Simulation summary

Bi-doped, O-deficient tetragonal ZrO2 (P42/nmc) with Bi on 6.25% of cation sites and compensating vacancies on 1.56% of O sites, cell and ions relaxed to zero stress, single Zr30Bi2O63 SQS cell by r²SCAN+rVV10 (remark: not checked against measurements) => B_H 183 GPa, isotropic aggregate shear modulus, (G_V + G_R)/2 67 GPa
Ta-substituted orthorhombic Pca2_1 ZrO2 (Ta on 12.5% of cation sites) compensated by vacancies on 3.12% of cation sites, cell and ions relaxed to zero stress, single Zr27Ta4O64 SQS cell by PBEsol (remark: not checked against measurements) => B_H 192 GPa, isotropic aggregate shear modulus, (G_V + G_R)/2 96 GPa